When trigonal CaAg5SbO6 (#163) is calculated with HSE06 hybrid DFT, the calculated minimum direct energy gap is 1.40 eV, the calculated band-gap energy (incl. SOC) is 1.38 eV and the calculated lowest direct bandgap including spin-orbit interaction is 1.38 eV. When orthorhombic SrLa3Co2Ti2O12 (#21) is calculated with r²SCAN+U, the density of states at the Fermi level is 0.25 per eV per atom. We ran HSE06 hybrid DFT on trigonal AcCr(PO4)2 (#147) and found that its largest magnitude of the magnetisation integrated over one Cr-centred atomic sphere is 2.45 μB. We ran r²SCAN shifted to the HSE06 gap on monoclinic Pb2CuPuO8 (#12) and found that its calculated blueshift of the absorption onset from the bandgap is 0.10 eV, its E_onset (direct absorption, α = 10/μm) is 2.37 eV, its α_direct at λ = 589 nm is 0.00 per μm and its ideal solar conversion efficiency of a 0.5 micron thick PV cell without phonon-assisted absorption is 17.5 %. We ran r2SCAN meta-GGA on orthorhombic Y3Rh2Ge3 (#63) and found that its resistivity–mean free path product along the worst axis is 41.5 ×10⁻¹⁶ Ω m². When CaAg2Sn2 (C2/m) is calculated with r2SCAN meta-GGA, the calcium electric field gradient (Vzz) is 0.89 ×10²¹ V/m², the Ca-site field-gradient asymmetry parameter is 0.01, the absolute value of eQV_zz/h at the calcium nucleus is 0.883 MHz, the highest zero-field quadrupole resonance frequency of the Ca nuclei is 0.189 MHz, the silver electric field gradient (Vzz) is -1.20 ×10²¹ V/m² and the Ag-site field-gradient asymmetry parameter is 0.02. When tetragonal YbNi2Si2 (#139) is calculated with r2SCAN meta-GGA, the reflectivity (450 nm) is 35 %, the reflectivity (550 nm) is 47 %, the reflectivity (633 nm) is 57 % and the reflectivity (650 nm) is 61 %. When cubic BaCu3Mn4O12 (#204) is calculated with r²SCAN+U, the volume is 10 Å³/atom. We ran r²SCAN+U on Cs2Cu3SnF12 (R-3m) and found that its absolute value of eQV_zz/h at the copper nucleus is 117 MHz, its highest zero-field quadrupole resonance frequency of the Cu nuclei is 58.7 MHz, its tin electric field gradient (Vzz) is 2.27 ×10²¹ V/m² and its Sn-site field-gradient asymmetry parameter is 0.02. We ran r²SCAN+rVV10 on hexagonal NbWSe4 (#187) and found that its d ln μ/d ln V of the magnetic moment μ is 0.85 and its inverse volume compressibility is 38.8 GPa. When orthorhombic Ba2Ga3Sn (#25) is calculated with r2SCAN meta-GGA, the energy width ΔE of the hyperbolic window is 0.00 eV and the absorptive part ε2 of the interband dielectric function averaged from 800 to 2500 nm is 14. We ran r2SCAN meta-GGA on orthorhombic V2Pd8As (#71) and found that its density of states at the Fermi level is 0.61 per eV per atom. We ran r²SCAN+rVV10 on rhombohedral PbSnPoSe (#160) and found that its Bader partial charge averaged over Pb sites is 0.78 e, its Bader partial charge averaged over Sn sites is 0.72 e, its Bader partial charge averaged over Po sites is -0.60 e and its Bader partial charge averaged over Se sites is -0.90 e. We ran r2SCAN meta-GGA on tetragonal CaHfCu2 (#123) and found that its reflectivity (450 nm) is 35 %, its reflectivity (550 nm) is 53 %, its reflectivity (633 nm) is 48 % and its reflectivity (650 nm) is 48 %. We ran r2SCAN meta-GGA on HfZr2Pd4As4 (Pm) and found that its shear modulus G is 55.7 GPa, its Young's modulus (Y) is 147 GPa, its negative ratio of transverse to axial strain is 0.32, its ρ is 9.03 g/cm3, its inverse volume compressibility is 133 GPa and its universal anisotropic index is 0.21. When orthorhombic Ba2FeSe3 (#62) is calculated with r²SCAN+rVV10, the iron electric field gradient (Vzz) is -13.2 ×10²¹ V/m² and the Fe-site field-gradient asymmetry parameter is 0.09.